Relaxed structures from a DFT study of an Al vacancy near the interface of Si3N4 on the polar faces of Al0.25Ga0.75N

They can include metastable forms and reference structures, such as a clean host or a free molecule. Learned potentials proposed many of the starting structures, and made any amorphous part.

A periodic cell (Al19Ga55H21N146Si50, charge +2, net moment 1 μB), relaxed in r2SCAN:
291
Lattice="11.4786 0 0 -0.4415 11.4701 0 -0.3003 -0.2072 23.7841" pbc="T T T"
H 7.177 10.346 0.016
N 0.636 0.181 0.102
N 0.017 6.631 0.537
N 9.136 4.448 0.713
N 6.937 2.019 0.786
N 3.79 2.744 0.815
N 6.048 5.052 0.761
N 2.058 8.986 0.79
N 10.428 9.499 0.846
N 4.268 11.104 0.766
N 0.773 3.637 0.853
N 3.079 5.852 0.94
N 8.232 7.378 0.917
N 5.194 8.084 0.901
N 7.429 10.441 0.991
Al 9.228 10.852 1.34
Ga 8.502 2.761 1.431
Ga 5.634 3.265 1.418
Ga 10.967 4.837 1.429
Ga 1.746 7.071 1.362
Ga 10.082 7.725 1.381
Al 0.646 10.105 1.355
Ga 6.567 0.305 1.462
Ga 2.49 4.149 1.466
Ga 7.776 5.621 1.462
Al 4.725 6.307 1.455
Ga 3.84 9.344 1.494
Ga 3.671 1.029 1.556
Ga 6.937 8.646 1.553
N 0.827 10.131 3.23
N 9.194 10.941 3.222
N 8.744 2.542 3.31
N 10.939 4.851 3.338
N 10.071 7.827 3.325
N 6.496 0.225 3.385
N 3.455 0.961 3.389
N 0.368 1.734 3.38
N 5.625 3.332 3.365
N 2.557 4.089 3.411
N 7.791 5.556 3.379
N 4.801 6.348 3.373
N 1.701 7.143 3.359
N 3.862 9.337 3.409
N 6.916 8.63 3.454
Ga 10.131 1.255 3.92
Ga 0.781 3.478 3.944
Al 3.011 5.855 3.93
Ga 10.517 9.652 3.926
Ga 1.613 0.48 3.958
Ga 6.948 2.024 3.995
Ga 3.853 2.811 4.025
Ga 9.195 4.328 4
Al 6.055 5.077 3.994
Ga -0.051 6.601 4.015
Ga 8.296 7.353 4.003
Al 5.186 8.089 4.022
Al 2.095 8.884 3.977
Ga 7.433 10.443 3.991
Ga 4.324 11.128 4.066
N 1.695 0.445 5.921
N 10.061 1.229 5.899
N 6.958 1.966 5.933
N 3.872 2.753 5.946
N 0.761 3.56 5.936
N 9.23 4.311 5.931
N 6.081 5.049 5.872
N 2.979 5.857 5.854
N 8.308 7.367 5.928
N 5.166 8.14 5.896
N 2.136 8.865 5.879
N 10.523 9.658 5.869
N 7.401 10.461 5.928
N -0.048 6.566 5.958
N 4.351 11.135 5.993
Ga 0.364 1.745 6.536
Ga 8.749 2.5 6.529
Ga 2.537 4.064 6.535
Al 10.973 4.805 6.537
Ga 7.849 5.565 6.519
Ga 4.749 6.329 6.529
Al 1.702 7.105 6.497
Ga 10.095 7.88 6.535
Ga 6.952 8.649 6.518
Al 3.865 9.368 6.532
Ga 9.196 10.927 6.546
Al 6.53 0.215 6.553
Ga 3.434 0.966 6.59
Ga 5.643 3.271 6.56
Ga 0.813 10.146 6.57
N 6.522 0.212 8.448
N 10.979 4.793 8.433
N 7.81 5.556 8.448
N 1.717 7.097 8.388
N 3.906 9.329 8.418
N 3.414 1 8.545
N 0.407 1.697 8.526
N 8.744 2.502 8.468
N 5.617 3.285 8.511
N 2.602 4.007 8.5
N 4.813 6.317 8.489
N 10.093 7.912 8.475
N 6.93 8.626 8.456
N 0.834 10.186 8.536
N 9.202 10.911 8.495
Ga 9.187 4.313 9.034
Ga -0.051 6.605 9.029
Ga 8.304 7.362 9.02
Al 5.209 8.092 9.036
Ga 10.081 1.233 9.107
Ga 6.972 1.995 9.097
Al 3.886 2.754 9.112
Ga 0.826 3.511 9.125
Al 6.095 5.035 9.061
Ga 3.008 5.814 9.094
Ga 2.142 8.854 9.12
Ga 7.421 10.406 9.086
Ga 4.297 11.13 9.078
Al 1.703 0.453 9.173
Ga 10.546 9.69 9.194
N 8.339 7.377 10.929
N 5.206 8.081 10.925
N 3.901 2.753 11.019
N 9.186 4.31 10.956
N 6.123 4.998 10.958
N -0.021 6.64 10.954
N 7.43 10.405 11.045
N 4.258 11.04 11.017
N 1.681 0.448 11.105
N 10.066 1.291 11.055
N 7.033 1.973 11.068
N 0.815 3.491 11.141
N 2.964 5.828 11.06
N 2.178 8.793 11.085
N 10.554 9.747 11.211
Ga 10.957 4.865 11.52
Ga 6.466 0.156 11.584
Al 8.783 2.574 11.572
Ga 5.674 3.223 11.617
Ga 7.861 5.619 11.584
Ga 4.785 6.272 11.554
Ga 10.094 7.897 11.602
Ga 6.982 8.594 11.562
Al 3.923 9.26 11.612
Ga 3.471 0.949 11.72
Al 0.344 1.702 11.657
Ga 2.604 4.036 11.739
Al 1.662 7.063 11.675
Ga 9.131 11.019 11.749
Ga 0.937 10.105 11.855
H 0.221 1.54 13.241
H 3.728 1.119 13.294
N 6.117 -0.008 13.419
N 8.928 2.941 13.38
N 10.779 5.195 13.45
N 8.059 5.767 13.507
N 4.997 6.11 13.464
N 9.997 7.807 13.497
N 6.984 8.283 13.453
N 1.413 7.101 13.562
N 4.065 8.679 13.563
N 5.606 3.133 13.749
N 3.011 4.25 13.697
N 9.041 -0.018 13.79
N 1.59 9.79 13.798
H 6.594 3.367 13.921
H -0.031 4.526 13.855
Si 9.135 4.558 13.934
Si 8.399 7.412 14.01
H 4.257 9.617 13.954
Si -0.217 6.826 14.117
Si 5.497 7.63 14.051
Si 4.65 4.652 14.245
H 0.474 2.678 14.274
Si 2.397 8.315 14.321
H 9.349 10.957 14.332
Si 5.66 1.327 14.438
Si 8.859 1.705 14.545
Si 6.984 11.158 14.476
N 0.564 3.409 14.998
N 7.291 1.364 15.146
Si 0.927 10.584 15.082
Si 2.151 3.949 15.176
N 1.564 0.795 15.326
N 10.7 10.637 15.485
N 9.197 4.31 15.604
N 10.125 1.834 15.731
N 3.355 2.791 15.709
N 8.473 7.854 15.717
N 4.682 0.498 15.754
N 5.7 7.652 15.761
N 6.601 10.171 15.791
N -0.374 6.788 15.87
Si 10.618 3.458 16.017
N 4.763 4.848 15.962
N 2.823 8.03 16.015
Si -0.072 0.799 16.07
Si 3.049 1.179 16.093
H 9.043 5.111 16.204
N 1.974 5.283 16.271
Si 7.048 8.584 16.303
Si 9.814 7.581 16.75
N 1.302 10.019 16.73
Si 4.597 3.366 16.848
Si 4.389 7.943 16.755
Si 5.287 10.874 16.774
H 6.464 2.067 16.923
Si 0.5 5.763 17.017
Si 3.48 5.418 17.066
Si -0.353 10.191 17.111
N 4.249 9.594 17.372
N 11.088 4.214 17.453
Si 2.516 9.165 17.45
N 5.735 2.37 17.577
N 2.616 1.375 17.742
H 6.814 6.056 17.696
N -0.107 0.322 17.79
N 10.318 8.917 17.78
N 9.406 6.434 17.947
N 6.868 0.124 18.03
N 3.53 4.008 18.037
N 4.09 6.715 17.967
N 7.09 8.768 18.017
H 1.976 0.671 18.087
H 8.748 2.149 18.375
N 0.609 6.742 18.456
Si 7.932 5.995 18.649
Si 7.391 10.363 18.732
Si 2.706 2.736 18.772
N 9.626 2.207 18.887
Si 10.052 3.891 18.874
Si 5.939 1.279 19.016
Si 10.379 0.7 19.157
N 8.353 4.429 19.193
Si 10.57 6.503 19.238
N 2.124 8.842 19.188
N 9.006 10.685 19.319
Si 10.131 9.297 19.485
Si 6.525 8.13 19.582
Si 4.288 6.291 19.693
N 5.017 -0.072 19.819
N 1.349 3.042 19.799
Si 1.612 7.262 19.804
N 3.858 2.288 19.941
N 10.924 4.954 19.922
N 5.435 4.902 20.025
N 2.581 5.861 20.127
N 7.508 6.857 20.111
N 4.916 7.938 20.14
N 6.423 2.473 20.244
N 9.908 7.774 20.178
N 6.679 9.761 20.19
N 2.176 0.321 20.324
Si 7.118 4.051 20.297
N -0.007 9.889 20.443
Si 1.735 10.065 20.417
Si 1.124 4.645 20.467
Si 3.801 0.736 20.632
Si 4.909 3.367 20.613
Si 4.81 9.737 20.662
N 11.037 0.98 20.813
Si 1.173 1.614 20.853
H -0.359 10.716 20.931
Si 8.708 7.353 21.331
N 0.708 7.343 21.424
H 0.165 8.206 21.393
N 3.157 9.885 21.529
Si 7.296 10.079 21.793
N 7.331 4.315 22.047
N 8.452 0.266 22.056
H 7.651 0.894 22.177
Si 9.941 1.199 22.156
N 0.746 4.776 22.161
N 9.543 5.984 22.217
N 8.23 8.729 22.2
N 4.078 0.955 22.319
N 4.488 3.653 22.262
N 5.555 10.164 22.279
N 1.666 2.262 22.388
H 5.461 6.159 22.386
N 10.076 2.922 22.501
Si -0.162 6.201 22.511
Si 8.935 4.367 22.71
Si 5.742 4.766 22.785
Si 4.058 10.843 22.784
Si 3.396 2.419 22.867
Si 0.387 3.315 22.982
H 1.856 8.705 23.556
H 9.999 9.255 23.611
H 7.907 7.343 23.69
H 4.93 7.922 23.664
N 10.637 0.338 23.757

A periodic cell (Al19Ga55H21N146Si50, net moment 1 μB), relaxed in r2SCAN:
291
Lattice="11.4786 0 0 -0.4415 11.4701 0 -0.3003 -0.2072 23.7841" pbc="T T T"
H 7.217 10.396 0.021
N 0.021 6.634 0.536
N 9.138 4.447 0.714
N 6.935 2.017 0.791
N 3.774 2.709 0.838
N 6.05 5.035 0.774
N 2.081 8.975 0.788
N 4.292 11.104 0.777
N 0.77 3.641 0.856
N 8.255 7.385 0.924
N 5.217 8.077 0.905
N 10.48 9.528 0.887
N 3.085 5.851 0.952
N 7.452 10.467 1.001
Al 0.733 10.215 1.325
Al 9.261 10.879 1.337
Ga 8.497 2.757 1.429
Ga 5.596 3.22 1.421
Ga 10.969 4.845 1.427
Ga 1.756 7.082 1.357
Ga 10.107 7.754 1.387
Ga 6.52 0.306 1.456
Ga 3.327 0.911 1.481
Ga 2.503 4.133 1.457
Ga 7.778 5.624 1.459
Al 4.736 6.303 1.455
Ga 6.958 8.666 1.542
Ga 3.862 9.356 1.485
N 0.839 10.14 3.24
N 9.205 10.951 3.229
N 8.749 2.55 3.313
N 10.944 4.86 3.339
N 10.079 7.835 3.333
N 6.506 0.23 3.388
N 3.463 0.972 3.395
N 0.374 1.738 3.404
N 5.632 3.337 3.37
N 2.564 4.093 3.411
N 7.798 5.565 3.38
N 4.81 6.355 3.374
N 1.708 7.149 3.359
N 6.927 8.639 3.449
N 3.872 9.343 3.408
Ga 10.136 1.262 3.923
Ga 0.79 3.486 3.94
Al 3.018 5.857 3.92
Ga 10.538 9.665 3.915
Ga 1.64 0.488 3.963
Ga 6.951 2.028 3.987
Ga 3.858 2.79 4.002
Ga 9.2 4.333 3.997
Al 6.06 5.078 3.988
Ga -0.042 6.61 4.013
Ga 8.304 7.363 3.997
Al 5.194 8.101 4.014
Al 2.104 8.896 3.967
Ga 7.441 10.455 3.982
Ga 4.319 11.155 4.043
N 2.985 5.867 5.849
N 1.697 0.454 5.936
N 10.063 1.238 5.906
N 6.963 1.973 5.932
N 3.876 2.763 5.94
N 0.766 3.571 5.937
N 9.235 4.32 5.931
N 6.088 5.057 5.869
N 8.314 7.375 5.927
N 5.174 8.149 5.892
N 2.142 8.874 5.877
N 10.529 9.667 5.869
N 7.407 10.469 5.927
N -0.042 6.574 5.959
N 4.357 11.143 5.987
Al 6.533 0.222 6.546
Ga 0.37 1.755 6.534
Ga 8.75 2.509 6.528
Ga 2.546 4.071 6.527
Al 10.979 4.814 6.537
Ga 7.854 5.573 6.516
Ga 4.755 6.338 6.522
Al 1.709 7.115 6.491
Ga 10.101 7.89 6.532
Ga 6.957 8.659 6.514
Al 3.872 9.38 6.523
Ga 9.201 10.933 6.544
Ga 3.442 0.976 6.584
Ga 5.644 3.277 6.552
Ga 0.819 10.155 6.568
N 6.527 0.222 8.445
N 10.982 4.802 8.432
N 7.815 5.565 8.446
N 1.72 7.108 8.382
N 3.911 9.339 8.413
N 3.419 1.011 8.543
N 0.41 1.708 8.527
N 8.746 2.513 8.468
N 5.62 3.295 8.504
N 2.607 4.018 8.492
N 4.819 6.327 8.48
N 10.097 7.922 8.475
N 6.935 8.635 8.455
N 0.838 10.194 8.537
N 9.205 10.919 8.497
Ga 9.191 4.322 9.036
Ga -0.045 6.614 9.028
Ga 8.308 7.371 9.021
Al 5.213 8.101 9.034
Ga 10.085 1.243 9.107
Ga 6.971 2.006 9.099
Al 3.889 2.767 9.114
Ga 0.835 3.522 9.131
Al 6.097 5.044 9.059
Ga 3.013 5.824 9.093
Ga 2.148 8.864 9.12
Ga 7.423 10.416 9.089
Ga 4.3 11.14 9.076
Al 1.708 0.464 9.17
Ga 10.55 9.699 9.198
N 8.343 7.386 10.929
N 5.21 8.093 10.921
N 3.9 2.769 11.012
N 9.19 4.319 10.957
N 6.125 5.006 10.95
N 2.964 5.846 11.041
N -0.018 6.649 10.952
N 7.429 10.414 11.048
N 4.26 11.051 11.015
N 1.686 0.458 11.101
N 10.066 1.298 11.053
N 7.034 1.983 11.067
N 0.817 3.499 11.136
N 2.182 8.806 11.084
N 10.557 9.758 11.216
Ga 10.966 4.87 11.523
Ga 6.464 0.169 11.592
Al 8.783 2.582 11.573
Ga 5.668 3.233 11.634
Ga 7.858 5.625 11.587
Ga 4.781 6.278 11.559
Ga 10.099 7.904 11.607
Ga 6.984 8.601 11.567
Al 3.928 9.27 11.615
Ga 3.474 0.973 11.717
Al 0.348 1.711 11.653
Al 1.669 7.072 11.678
Ga 2.602 4.062 11.785
Ga 9.13 11.029 11.756
Ga 0.946 10.118 11.864
H 0.218 1.514 13.232
H 3.737 1.128 13.295
N 6.099 0 13.424
N 8.938 2.943 13.379
N 10.796 5.196 13.452
N 8.078 5.77 13.503
N 5.016 6.111 13.454
N 10 7.813 13.501
N 6.989 8.285 13.455
N 1.402 7.139 13.552
N 4.071 8.685 13.561
N 5.588 3.14 13.727
N 2.966 4.277 13.658
N 9.025 -0.011 13.795
N 1.606 9.818 13.8
H 6.562 3.389 13.937
H -0.01 4.53 13.863
Si 9.15 4.56 13.932
Si 8.403 7.413 14.009
Si 5.501 7.617 14.046
H 4.267 9.621 13.957
Si -0.207 6.833 14.117
Si 4.569 4.656 14.209
H 0.464 2.654 14.276
Si 2.398 8.327 14.315
H 9.33 10.963 14.338
Si 5.615 1.339 14.445
Si 6.964 11.175 14.484
Si 8.844 1.714 14.551
N 0.571 3.382 14.997
N 7.271 1.378 15.143
Si 2.19 3.896 15.119
Si 0.928 10.59 15.089
N 1.554 0.794 15.346
N 10.697 10.629 15.486
N 9.209 4.305 15.599
N 10.114 1.825 15.736
N 3.391 2.737 15.705
N 8.473 7.85 15.718
N 4.673 0.46 15.771
N 5.7 7.65 15.759
N 6.6 10.172 15.793
N 4.728 4.838 15.94
N -0.373 6.78 15.87
Si 10.63 3.446 16.011
N 2.82 8.029 16.009
Si -0.078 0.794 16.078
Si 3.041 1.174 16.13
H 9.057 5.101 16.205
N 1.965 5.244 16.254
Si 7.045 8.583 16.299
Si 9.815 7.571 16.749
N 1.299 10.011 16.735
Si 4.566 3.345 16.831
Si 4.384 7.923 16.753
Si 5.278 10.859 16.78
H 6.448 2.059 16.926
Si 0.511 5.74 17.005
Si 3.463 5.393 17.052
Si -0.357 10.184 17.113
N 4.251 9.571 17.386
N 11.081 4.2 17.453
Si 2.516 9.153 17.451
N 5.724 2.369 17.581
H 6.809 6.046 17.697
N -0.124 0.309 17.794
N 2.605 1.35 17.774
N 10.317 8.907 17.782
N 9.401 6.424 17.944
N 6.861 0.115 18.035
N 4.073 6.697 17.959
N 7.089 8.761 18.015
N 3.526 4.004 18.051
H 2.048 0.614 18.182
H 8.747 2.137 18.363
N 0.609 6.726 18.45
Si 7.928 5.986 18.65
Si 7.384 10.355 18.735
Si 2.705 2.729 18.776
N 9.616 2.196 18.89
Si 10.047 3.879 18.873
Si 5.924 1.277 19.013
Si 10.373 0.69 19.165
N 8.347 4.421 19.196
Si 10.57 6.491 19.231
N 2.116 8.833 19.191
N 8.999 10.672 19.322
Si 10.127 9.287 19.485
Si 6.516 8.12 19.579
Si 4.279 6.271 19.682
N 5.006 -0.082 19.821
N 1.347 3.031 19.81
Si 1.608 7.251 19.802
N 10.919 4.943 19.92
N 3.853 2.277 19.951
N 5.43 4.891 20.035
N 2.575 5.852 20.136
N 7.504 6.85 20.109
N 4.909 7.922 20.134
N 9.906 7.761 20.172
N 6.672 9.747 20.188
N 2.17 0.307 20.344
N 6.418 2.463 20.252
Si 7.109 4.042 20.301
N -0.013 9.878 20.447
Si 1.731 10.053 20.431
Si 1.12 4.633 20.471
Si 3.796 0.726 20.645
Si 4.902 3.355 20.626
Si 4.801 9.728 20.665
N 11.027 0.974 20.816
Si 1.166 1.602 20.866
H -0.366 10.698 20.948
Si 8.706 7.346 21.33
N 0.702 7.334 21.422
H 0.161 8.198 21.392
N 3.154 9.87 21.538
Si 7.286 10.07 21.792
N 8.431 0.263 22.036
H 7.627 0.895 22.106
N 7.33 4.306 22.051
Si 9.929 1.185 22.168
N 0.739 4.769 22.164
N 9.54 5.978 22.216
N 8.226 8.721 22.196
N 4.079 0.942 22.326
N 4.486 3.637 22.276
N 5.551 10.15 22.275
N 1.66 2.255 22.396
H 5.458 6.14 22.395
N 10.069 2.92 22.493
Si -0.165 6.196 22.514
Si 8.935 4.357 22.71
Si 5.739 4.748 22.8
Si 4.061 10.833 22.808
Si 3.394 2.398 22.896
Si 0.379 3.305 22.986
H 1.883 8.699 23.555
N 0.321 -0.101 23.74
N 10.618 0.34 23.716
H 7.932 7.349 23.696
H 4.949 7.919 23.668
H 10.08 9.296 23.651

A periodic cell (Al19Ga55H21N146Si50, net moment 3 μB), relaxed in r2SCAN:
291
Lattice="11.4786 0 0 -0.4415 11.4701 0 -0.3003 -0.2072 23.7841" pbc="T T T"
H 7.29 10.309 0.018
N 9.918 1.097 0.248
N 0.036 6.674 0.527
N 9.166 4.414 0.675
N 6.958 1.994 0.783
N 3.827 2.73 0.84
N 6.088 5.036 0.767
N 2.13 8.888 0.827
N 10.56 9.678 0.8
N 4.3 11.09 0.777
N 0.763 3.663 0.859
N 8.299 7.372 0.918
N 5.245 8.053 0.909
N 3.12 5.812 0.958
N 7.468 10.418 1.006
N 1.625 0.41 1.195
Ga 8.723 2.508 1.192
Ga 10.137 7.85 1.319
Al 9.26 10.958 1.297
Ga 6.54 0.283 1.412
Ga 5.673 3.206 1.403
Ga 2.527 4.103 1.446
Ga 10.955 4.875 1.402
Ga 7.835 5.57 1.444
Ga 1.792 7.032 1.359
Al 0.817 10.115 1.426
Ga 3.387 0.947 1.467
Al 4.769 6.279 1.454
Ga 6.985 8.633 1.542
Ga 3.899 9.338 1.491
N 8.803 2.514 3.218
N 9.241 10.941 3.211
N 10.962 4.865 3.324
N 10.109 7.855 3.284
N 0.877 10.07 3.323
N 6.543 0.208 3.363
N 3.518 0.957 3.398
N 5.669 3.328 3.362
N 2.6 4.072 3.408
N 7.833 5.548 3.368
N 4.841 6.338 3.376
N 1.741 7.116 3.368
N 6.959 8.617 3.45
N 3.908 9.324 3.418
N 0.411 1.74 3.575
Ga 10.08 1.236 3.921
Ga 7.008 2.019 3.917
Ga 9.212 4.284 3.943
Al 3.057 5.838 3.915
Ga 10.55 9.656 3.93
Ga 1.738 0.415 3.951
Ga 3.909 2.771 3.996
Ga 0.832 3.574 3.952
Al 6.097 5.063 3.976
Ga -0.028 6.621 3.991
Ga 8.342 7.344 3.973
Al 5.229 8.082 4.014
Al 2.156 8.846 3.998
Ga 7.466 10.436 3.961
Ga 4.37 11.14 4.035
N 3.01 5.85 5.848
N 1.721 0.446 5.921
N 10.1 1.228 5.89
N 6.999 1.96 5.893
N 3.906 2.752 5.937
N 0.788 3.559 5.927
N 9.259 4.3 5.897
N 6.116 5.047 5.861
N -0.023 6.566 5.944
N 8.346 7.363 5.91
N 5.202 8.134 5.893
N 2.176 8.853 5.898
N 10.548 9.656 5.878
N 7.436 10.458 5.914
N 4.386 11.13 5.985
Al 6.563 0.217 6.528
Ga 0.398 1.743 6.543
Ga 8.769 2.503 6.511
Ga 5.682 3.261 6.532
Ga 2.582 4.059 6.526
Al 10.989 4.808 6.52
Ga 7.883 5.559 6.495
Ga 4.783 6.324 6.518
Al 1.731 7.096 6.493
Ga 10.122 7.877 6.532
Ga 6.988 8.646 6.502
Al 3.905 9.368 6.526
Ga 9.221 10.919 6.543
Ga 3.475 0.966 6.575
Ga 0.843 10.138 6.563
N 6.547 0.218 8.432
N 10.998 4.794 8.417
N 7.835 5.556 8.431
N 1.735 7.098 8.382
N 6.954 8.629 8.447
N 3.93 9.331 8.415
N 3.435 1.004 8.534
N 0.427 1.702 8.522
N 8.766 2.504 8.454
N 5.641 3.286 8.491
N 2.621 4.009 8.487
N 4.836 6.318 8.477
N 10.114 7.915 8.473
N 0.855 10.19 8.531
N 9.222 10.916 8.493
Ga 9.207 4.314 9.028
Al 6.116 5.035 9.049
Ga -0.031 6.605 9.027
Ga 8.323 7.362 9.014
Al 5.231 8.092 9.03
Ga 10.098 1.238 9.107
Ga 6.989 2 9.093
Al 3.909 2.76 9.106
Ga 0.849 3.519 9.129
Ga 3.03 5.817 9.092
Ga 2.163 8.857 9.117
Ga 7.437 10.41 9.084
Ga 4.321 11.135 9.068
Al 1.727 0.456 9.168
Ga 10.566 9.694 9.194
N 6.135 5.003 10.943
N -0.012 6.645 10.949
N 8.349 7.384 10.923
N 5.216 8.089 10.916
N 3.91 2.768 11.005
N 9.2 4.315 10.951
N 2.97 5.844 11.039
N 7.436 10.413 11.045
N 4.269 11.05 11.008
N 1.694 0.457 11.095
N 10.075 1.297 11.052
N 7.045 1.982 11.064
N 0.823 3.497 11.131
N 2.186 8.807 11.083
N 10.564 9.757 11.211
Ga 10.972 4.869 11.525
Ga 6.471 0.169 11.591
Al 8.792 2.581 11.576
Ga 5.677 3.232 11.633
Ga 7.866 5.623 11.581
Ga 4.789 6.274 11.556
Ga 10.103 7.903 11.603
Ga 6.988 8.598 11.563
Al 3.934 9.269 11.608
Ga 3.483 0.971 11.71
Al 0.357 1.709 11.653
Al 1.674 7.072 11.677
Ga 2.608 4.06 11.782
Ga 9.136 11.028 11.757
Ga 0.95 10.119 11.867
H 0.23 1.511 13.231
H 3.735 1.13 13.291
N 6.093 0.008 13.421
N 8.942 2.948 13.383
N 6.979 8.285 13.45
N 10.793 5.203 13.452
N 8.075 5.773 13.497
N 5.009 6.111 13.453
N 1.394 7.152 13.549
N 9.992 7.82 13.496
N 4.059 8.694 13.556
N 5.576 3.146 13.727
N 2.952 4.279 13.657
N 9.019 -0.001 13.801
N 1.579 9.833 13.811
H 6.548 3.396 13.947
H -0.016 4.537 13.871
Si 9.147 4.568 13.932
Si 8.395 7.418 14.005
Si 5.489 7.62 14.042
H 4.262 9.629 13.951
Si -0.215 6.843 14.116
Si 4.554 4.659 14.211
H 0.443 2.653 14.289
Si 2.384 8.344 14.315
Si 5.6 1.344 14.444
H 9.32 10.975 14.351
Si 6.955 11.186 14.485
Si 8.835 1.724 14.562
N 0.55 3.389 15.001
N 7.257 1.388 15.143
Si 2.17 3.901 15.118
Si 0.897 10.604 15.102
N 1.525 0.806 15.369
N 10.669 10.648 15.518
N 9.199 4.32 15.601
N 3.367 2.741 15.707
N 8.46 7.858 15.713
N 4.653 0.467 15.769
N 10.092 1.837 15.763
N 5.685 7.657 15.754
N 6.586 10.181 15.79
N 4.705 4.84 15.944
N -0.388 6.793 15.868
Si 10.614 3.458 16.024
N 2.803 8.046 16.005
Si -0.102 0.809 16.12
Si 3.019 1.181 16.142
H 9.039 5.114 16.207
N 1.945 5.256 16.245
Si 7.031 8.591 16.294
Si 9.8 7.584 16.748
Si 4.367 7.93 16.747
N 1.279 10.022 16.744
Si 4.534 3.35 16.839
Si 5.261 10.867 16.776
H 6.42 2.072 16.931
Si 0.495 5.753 17.005
Si 3.437 5.398 17.052
Si -0.373 10.198 17.14
N 4.238 9.578 17.385
N 11.069 4.209 17.466
Si 2.502 9.166 17.45
N 5.692 2.373 17.584
H 6.802 6.055 17.698
N -0.15 0.317 17.845
N 2.583 1.356 17.789
N 10.291 8.921 17.788
N 9.392 6.436 17.943
N 6.838 0.125 18.033
N 4.051 6.704 17.951
N 7.075 8.769 18.007
N 3.486 4.008 18.054
H 2.02 0.621 18.191
H 8.747 2.143 18.448
N 0.6 6.749 18.441
Si 7.921 5.998 18.652
Si 7.359 10.364 18.73
Si 2.667 2.735 18.794
Si 10.048 3.892 18.9
Si 5.898 1.283 19.012
N 9.626 2.208 18.957
Si 10.353 0.69 19.246
N 8.342 4.431 19.194
Si 10.563 6.513 19.227
N 2.099 8.853 19.188
N 8.967 10.678 19.35
Si 10.1 9.301 19.49
Si 6.491 8.126 19.569
Si 4.263 6.276 19.675
N 4.965 -0.067 19.814
N 1.304 3.031 19.837
Si 1.6 7.268 19.794
N 10.918 4.976 19.927
N 3.819 2.297 19.969
N 5.418 4.901 20.019
N 2.56 5.863 20.127
N 7.492 6.869 20.106
N 4.883 7.925 20.125
N 6.398 2.474 20.241
N 9.893 7.777 20.169
N 6.625 9.757 20.168
Si 7.101 4.05 20.296
N 2.127 0.325 20.372
N -0.041 9.897 20.448
Si 1.704 10.068 20.431
Si 1.11 4.652 20.48
Si 4.888 3.371 20.619
Si 3.762 0.742 20.654
Si 4.76 9.733 20.653
Si 1.116 1.609 20.918
N 10.971 0.952 20.96
H -0.403 10.716 20.952
Si 8.694 7.379 21.325
N 0.701 7.367 21.407
H 0.152 8.226 21.37
N 3.121 9.879 21.534
Si 7.229 10.08 21.766
N 8.316 0.323 21.935
N 7.339 4.329 22.034
H 7.493 0.895 22.161
N 0.766 4.814 22.176
N 9.542 6.039 22.214
N 8.204 8.763 22.175
N 4.061 0.944 22.333
Si 9.777 1.313 22.275
N 4.495 3.648 22.271
N 5.514 10.141 22.261
N 1.649 2.262 22.431
N 10.096 3.054 22.367
H 5.456 6.144 22.393
Si -0.157 6.236 22.506
Si 8.954 4.415 22.687
Si 5.754 4.756 22.799
Si 4.04 10.831 22.813
Si 3.408 2.415 22.907
Si 0.373 3.347 22.979
H 1.906 8.65 23.59
H 10.2 9.434 23.561
H 7.939 7.312 23.69
H 4.974 7.898 23.672
